{"formula": "TiTaNbRh intermetallic", "sg": "F-43m", "case": "(110) surface, 4.5 Å thick film", "xc": "GAM", "work function [eV]": 4.1}
{"formula": "NiAlP (nickel aluminum phosphide)", "case": "slab cut parallel to the (110) plane, ~12 Å thick, indexed on the ordered crystal's axes", "xc": "HSE06", "work function [eV]": 4.3}
{"formula": "HfZrSbAs", "sg": "P-3m1", "case": "(11-20) surface, 9.7 Å film", "xc": "r2SCAN", "work function [eV]": 4.0}
{"formula": "HfPd8Al2 intermetallic", "sg": "Immm", "case": "(010) surface, 10.3 Å thick film", "xc": "HSE06", "work function [eV]": 4.5}
{"formula": "MgPd6Ga8 intermetallic", "sg": "R-3", "case": "(10-11) surface, 11.8 Å thick film", "xc": "MS-PBEl", "work function [eV]": 4.4}
{"formula": "SrRh2Ga2", "sg": "Fddd", "case": "(010) surface, 7.8 Å film", "xc": "GAM", "work function [eV]": 3.8}
{"formula": "BaAg4Sb2 (barium silver antimonide)", "sg": "P42/mnm", "case": "(100) surface, 8.5 Å thick film", "xc": "r2SCAN", "work function [eV]": 4.1}
{"formula": "SrPdSb", "sg": "P-6m2", "case": "(11-20) surface, 4.5 Å film", "xc": "PBEsol", "work function [eV]": 4.0}